Compound, Case, Theory, Remark, Φ_bare [eV]
clean platinum (111) surface, "ordered monolayer of the phosphonic acid C6H7O3P (R-PO(OH)2 → RPO3H* + ½ H2, R = phenyl), 5 molecules per nm², 2 per cell", BEEF-vdW on rev-vdW-DF2 geometries, not checked against measurements, 5.91
clean tungsten (110) surface, "ordered monolayer of the carboxylic acid C7H5F9O2 (R-COOH → RCOO* + ½ H2, R = 1H,1H,2H,2H-perfluorohexyl), 3.54 molecules per nm², 1 per cell", rev-vdW-DF2, not checked against measurements, 5.11
bare Ta(110), "ordered monolayer of the thiol C12H10S (R-SH → RS* + ½ H2, R = biphenyl-4-yl), 4.35 molecules per nm², 2 per cell", optB88-vdW on rev-vdW-DF2 geometries, not checked against measurements; noisy by about 0.05 eV, 4.99
bare Ag(111), "ordered monolayer of the alkyne C14H26 (R-C≡CH → RCC* + ½ H2, R = dodecyl), 5.56 molecules per nm², 2 per cell", optB88-vdW on rev-vdW-DF2 geometries, not checked against measurements; noisy by about 0.05 eV, 4.79
"bare θ-TaN(0001), Ta termination", "ordered monolayer of the phosphonic acid C12H27O3P (R-PO(OH)2 → RPO3H* + ½ H2, R = dodecyl), 3.84 molecules per nm², 2 per cell", rev-vdW-DF2, not checked against measurements, 5.30
clean titanium (0001) surface, "ordered monolayer of the phosphonic acid C18H39O3P (R-PO(OH)2 → RPO3H* + ½ H2, R = octadecyl), 3.37 molecules per nm², 1 per cell", BEEF-vdW on rev-vdW-DF2 geometries, not checked against measurements; r2SCAN+rVV10's magnetism here may be an artefact, 4.53
bare Al(111), "ordered monolayer of the alcohol C12H26O (R-OH → RO* + ½ H2, R = dodecyl), 4.84 molecules per nm², 1 per cell", BEEF-vdW on rev-vdW-DF2 geometries, not checked against measurements, 4.32
bare Re(0001), "ordered monolayer of the phosphonic acid C10H6F17O3P (R-PO(OH)2 → RPO3H* + ½ H2, R = 1H,1H,2H,2H-perfluorodecyl), 3.05 molecules per nm², 1 per cell", optB88-vdW on rev-vdW-DF2 geometries, not checked against measurements; noisy by about 0.05 eV, 5.25
clean iridium (111) surface, "ordered monolayer of the amine C8H19N (R-NH2 → RNH2*, R = octyl), 3.93 molecules per nm², 1 per cell", rev-vdW-DF2, not checked against measurements, 5.78
clean ruthenium (0001) surface, "ordered monolayer of the thiol C6HF5S (R-SH → RS* + ½ H2, R = pentafluorophenyl), 3.17 molecules per nm², 2 per cell", r²SCAN+rVV10 on rev-vdW-DF2 geometries, not checked against measurements, 5.17
clean nickel (111) surface, "ordered monolayer of the sulfonic acid C6H6O3S (R-SO3H → RSO3* + ½ H2, R = phenyl), 3.85 molecules per nm², 2 per cell", optB88-vdW on rev-vdW-DF2 geometries, not checked against measurements; noisy by about 0.05 eV, 5.38
bare RuO2(110), "ordered monolayer of the phosphonic acid C18H39O3P (R-PO(OH)2 → RPO3H* + H*, R = octadecyl, H* on a surface anion), 2.55 molecules per nm², 1 per cell", rev-vdW-DF2, not checked against measurements; r2SCAN+rVV10's magnetism here may be an artefact, 5.68
clean rhodium (111) surface, "ordered monolayer of the phosphonic acid C6H7O3P (R-PO(OH)2 → RPO3H* + ½ H2, R = phenyl), 4.02 molecules per nm², 2 per cell", optB88-vdW on rev-vdW-DF2 geometries, not checked against measurements; noisy by about 0.05 eV, 5.45
"bare CoSi2(111), ending in a Si-Co-Si trilayer", "ordered monolayer of the amine C4H11N (R-NH2 → RNH2*, R = butyl), 3.28 molecules per nm², 2 per cell", BEEF-vdW on rev-vdW-DF2 geometries, not checked against measurements, 5.37
"clean (001) surface of tetragonal, β-Mo2N-structured W2N", "ordered monolayer of the amine C18H39N (R-NH2 → RNH2*, R = octadecyl), 5.46 molecules per nm², 1 per cell", rev-vdW-DF2, not checked against measurements, 4.23
bare NiAl(110) surface, "ordered monolayer of the carboxylic acid C7H5F9O2 (R-COOH → RCOO* + ½ H2, R = 1H,1H,2H,2H-perfluorohexyl), 3.46 molecules per nm², 2 per cell", optB88-vdW on rev-vdW-DF2 geometries, not checked against measurements; noisy by about 0.05 eV, 4.89